{"formula": "rhombohedral NiCu3", "sg": "No. 166", "xc": "GGA-PBE", "lattice parameter a [angstrom]": 2.534, "c [angstrom]": 24.97, "ρ [g/cc]": 8.944, "mean nearest-neighbour distance [angstrom]": 2.523}
{"formula": "hexagonal Mn3Ge", "sg": "No. 194", "xc": "r²SCAN", "remark": "doubtful", "formation energy per atom [eV/atom]": -0.1}
{"formula": "tetragonal NiCu", "sg": "No. 129", "xc": "GGA-PBE", "DOS within ~0.2 eV of EF [states/eV per atom]": 1.056, "average vF [10⁵ m/s]": 2.692, "spin polarisation of the electronic states near the Fermi level [%]": -54.82, "maximum spin magnetic moment on a single atom [μB]": 0.388}
{"formula": "orthorhombic ordered Ge0.125Si0.875", "sg": "No. 38", "case": "(100)-plane biaxial strain: -1%", "xc": "PET-MAD-S 1.6 (machine-learned potential)", "energy relative to the unstrained structure [meV/atom]": 2.330, "mean biaxial stress (tension positive) [GPa]": -1.858}